Calculated properties

Q: What does r2SCAN+rVV10 with HSE06 band edges give for the Cm AlGa₃N₄(010) [wurtzite (11-20)]/P3̄1m CaSb₂O₆(101̄2) heterojunction?
A: The valence-band edge of the film above that of the substrate is 2.97 eV and the conduction-band edge of the film above that of the substrate is 1.90 eV.

Task: estimate the r2SCAN result for the Ru₂Si/Si(111) interface, with P segregation.
Answer: interface energy E_int 0.09 J/m^2

Task: estimate the r2SCAN+rVV10 result for Pm3̄m YZn(100) on top of I4mm Pb₂ZrTiO₆(110) [perovskite (100)].
Answer: shortest film–substrate distance 2.20 Å and interface dipole (ID) 0.01 eV

Task: estimate the r2SCAN+rVV10 with HSE06 band edges result for P6₃/mmc Ta₂GaC(0001) on top of P4₂/mnm CoF₂(101) (remark: this method failed a lab check: a barrier's change between two metals on one substrate).
Answer: n-type SBH 3.06 eV and p-type SBH 1.90 eV

Task: estimate the r2SCAN result for the HfH₂/GaP(110) interface.
Answer: interface energy E_int 0.80 J/m^2

Q: What does r2SCAN+rVV10 give for Pnnm Pd₂B(110) on top of P6₃/mmc SrIn₂P₂(0001)?
A: The shortest film–substrate distance is 2.57 Å and the interface dipole (ID) is 0.16 eV.

Q: What does r2SCAN+rVV10 with HSE06 band edges give for 1L-HgI₂/1L-In2Se3-tet?
A: The conduction-band edge of the top layer above that of the bottom layer is 0.104 eV.

Task: estimate the r2SCAN result for NiSi2 on AlP(110).
Answer: interface energy E_int 1.12 J/m^2

Task: estimate the r2SCAN+rVV10 result for I-42d CuAlSe2(101) on P63/mmc K3Bi(10-10).
Answer: work of interfacial separation 0.52 J/m^2, shortest film–substrate distance 2.70 Å and interface dipole (ID) 1.96 eV

Q: What does r2SCAN+rVV10 give for C2/m Al₂O₃(100) on top of I4₁/amd NbBO₄(110)?
A: The work of interfacial separation is 0.67 J/m^2 and the shortest film–substrate distance is 1.94 Å.

Task: estimate the r2SCAN with hybrid band edges result for amorphous Si0.9Al0.1O1.19N0.51 on 4H-SiC (remark: a learned potential made the glass).
Answer: hole barrier height 1.681 eV

Task: estimate the r2SCAN with hybrid band edges result for a film of amorphous Hf₀.₇Nb₀.₃O₂.₁₅ on GaN (remark: a learned potential made the glass).
Answer: hole barrier height 1.014 eV

Task: estimate the r2SCAN+rVV10 result for P4/mmm MnPt(110) on top of Fm3̄m CaF₂(110).
Answer: shortest film–substrate distance 2.22 Å and interface dipole (ID) 2.24 eV

Task: estimate the r2SCAN+rVV10 result for P4₁2₁2 MgAs₄(100) on top of Ia3̄ Gd₂O₃(110).
Answer: work of interfacial separation 0.93 J/m^2, shortest film–substrate distance 1.84 Å and interface dipole (ID) 1.43 eV

Task: estimate the r2SCAN result for amorphous La0.7Al0.3O1.5 on InSb (remark: a learned potential made the glass; this method failed its lab check).
Answer: volumetric mass density of the gate dielectric 5.406 g/cc and electronic dielectric constant of the gate insulator 3.782

Q: What does r2SCAN+rVV10 give for La(111) on top of Ti-terminated Ti₃AlC₂(0001) (312 MAX type)?
A: The work of separation (WoS) is 2.74 J/m^2, the work of adhesion (capped at twice the metal surface energy) is 1.70 J/m^2, the angle of contact is 0 degrees and the equilibrium interface separation d_eq is 2.95 Å.